Pnma SrHfO3(010) on I4mm Pb2ZrTiO6(110) [perovskite (100)] by r²SCAN+rVV10 with HSE06 band edges → valence offset (film less substrate) -0.992 eV
Fm-3m BaF2(111) on C2/c ZrMo2O8(20-1) by r²SCAN+rVV10 with HSE06 band edges → valence offset (film less substrate) -1.69 eV, conduction offset (film less substrate) 2.82 eV
barium fluoride (110)/CuBSe2(110) interface by r²SCAN+rVV10 with HSE06 band edges → valence offset (film less substrate) -2.90 eV, conduction offset (film less substrate) 3.59 eV
cobalt(II) fluoride (100)/titanium dioxide (101) [I41/amd] interface by r²SCAN+rVV10 with HSE06 band edges → valence offset (film less substrate) 0.340 eV, conduction offset (film less substrate) 1.72 eV
cadmium telluride (111)B/lanthanum bromide (10-10) interface by r²SCAN+rVV10 with HSE06 band edges → valence offset (film less substrate) 2.38 eV, conduction offset (film less substrate) -0.731 eV
strontium cyanamide (01-12)/gallium phosphide (110) interface by r²SCAN+rVV10 with HSE06 band edges → valence offset (film less substrate) -2.32 eV, conduction offset (film less substrate) -0.120 eV
ferroelectric orthorhombic hafnium oxide (100)/barium sulfide (100) interface by r²SCAN+rVV10 with HSE06 band edges → valence offset (film less substrate) -2.05 eV, conduction offset (film less substrate) 0.921 eV
antimony triiodide (0001)/lead fluoride (111) interface by r²SCAN+rVV10 with HSE06 band edges → valence offset (film less substrate) 1.07 eV, conduction offset (film less substrate) -2.17 eV
tin diselenide (0001)/chromium(III) chloride (0001) interface by r²SCAN+rVV10 with HSE06 band edges → valence offset (film less substrate) 1.83 eV, conduction offset (film less substrate) -0.812 eV
tetragonal barium titanate (100)/tetragonal lead titanate (100) interface by r²SCAN+rVV10 with HSE06 band edges → valence offset (film less substrate) -0.941 eV, conduction offset (film less substrate) -0.514 eV
gallium arsenide (110)/CaMg2As2(10-11) interface by r²SCAN+rVV10 with HSE06 band edges → valence offset (film less substrate) -0.0617 eV, conduction offset (film less substrate) -0.598 eV
beryllium oxide (10-10)/TcP3(100) interface by r²SCAN+rVV10 with HSE06 band edges → valence offset (film less substrate) -3.89 eV, conduction offset (film less substrate) 4.75 eV
lithium chloride (100)/calcium oxide (100) interface by r²SCAN+rVV10 with HSE06 band edges → valence offset (film less substrate) -1.67 eV, conduction offset (film less substrate) 0.916 eV
P63mc ZnO(10-10) on Pmc21 InGaN2(010) [wurtzite (10-10)] by r²SCAN+rVV10 with HSE06 band edges → valence offset (film less substrate) -0.919 eV, conduction offset (film less substrate) 0.00810 eV
P63mc BeO(10-10) on P-3m1 SrMg2Sb2(10-11), fit 2 by r²SCAN+rVV10 with HSE06 band edges → valence offset (film less substrate) -5.05 eV, conduction offset (film less substrate) 3.25 eV
I4/mmm Sr4As2O(001) on I4/mmm Sr4P2O(001) by r²SCAN+rVV10 with HSE06 band edges → valence offset (film less substrate) 0.327 eV, conduction offset (film less substrate) 0.170 eV
RbLuO2(0001)/RbTmS2(0001) interface, lattice match 2 by r²SCAN+rVV10 with HSE06 band edges (remark: 4f levels left out) → valence offset (film less substrate) -0.521 eV, conduction offset (film less substrate) 1.47 eV
Fm-3m CaF2(110) on Pnma CaSnO3(010), fit 2 by r²SCAN+rVV10 with HSE06 band edges → valence offset (film less substrate) -2.54 eV, conduction offset (film less substrate) 2.74 eV
F-43m ZnSe(110) on Cmc21 Sr2Nb2O7(010) by r²SCAN+rVV10 with HSE06 band edges → valence offset (film less substrate) 2.95 eV, conduction offset (film less substrate) 1.24 eV
P4/nmm LaOF(100) on R-3m LaSb5O12(10-14) by r²SCAN+rVV10 with HSE06 band edges → valence offset (film less substrate) 0.295 eV, conduction offset (film less substrate) 1.98 eV
ZrCoBi(110)/TaRuSb(110) interface by r²SCAN+rVV10 with HSE06 band edges → valence offset (film less substrate) -0.390 eV, conduction offset (film less substrate) -0.341 eV
I-42d AgGaTe2(110) on I-42d CuInTe2(110) by r²SCAN+rVV10 with HSE06 band edges → valence offset (film less substrate) -0.121 eV, conduction offset (film less substrate) 0.106 eV
Fd-3m MgAl2O4(110) on Fd-3m Ge(110) by r²SCAN+rVV10 with HSE06 band edges → valence offset (film less substrate) -4.61 eV, conduction offset (film less substrate) 1.99 eV
strontium hydride chloride (001)/barium sulfide (100) interface by r²SCAN+rVV10 with HSE06 band edges → valence offset (film less substrate) -1.69 eV, conduction offset (film less substrate) 0.290 eV
cesium sulfide (001)/perovskite calcium stannate (010) interface by r²SCAN+rVV10 with HSE06 band edges → valence offset (film less substrate) 2.05 eV, conduction offset (film less substrate) 1.06 eV
magnesium sulfide (100)/magnesium silicon arsenide (001) interface by r²SCAN+rVV10 with HSE06 band edges → valence offset (film less substrate) -1.61 eV, conduction offset (film less substrate) 0.472 eV
Pnma CaMnO3(010) on Fd-3m Gd2Ti2O7(100) by r²SCAN+rVV10 with HSE06 band edges (remark: 4f levels left out) → valence offset (film less substrate) 0.849 eV, conduction offset (film less substrate) -1.73 eV
tin dioxide (110)/yttrium orthosilicate (10-1) interface by r²SCAN+rVV10 with HSE06 band edges → valence offset (film less substrate) 0.206 eV, conduction offset (film less substrate) -3.50 eV
tetragonal zirconia(001)/hafnium oxide (010) [Pbca] interface by r²SCAN+rVV10 with HSE06 band edges → valence offset (film less substrate) -0.211 eV, conduction offset (film less substrate) -0.528 eV
potassium chloride (100)/magnesium silicide (110) interface by r²SCAN+rVV10 with HSE06 band edges → valence offset (film less substrate) -5.22 eV, conduction offset (film less substrate) 0.832 eV
P2/c Lu2WO6(101) on P3221 SiO2(10-10) by r²SCAN+rVV10 with HSE06 band edges → valence offset (film less substrate) 0.273 eV, conduction offset (film less substrate) -2.85 eV
xenon(110)/silver gallium telluride (110) interface by r²SCAN+rVV10 with HSE06 band edges → valence offset (film less substrate) -2.98 eV, conduction offset (film less substrate) 2.93 eV